Simulation summary

VTi2C3 in #71 by HISS -> elastic Debye temperature θ_D 1033 K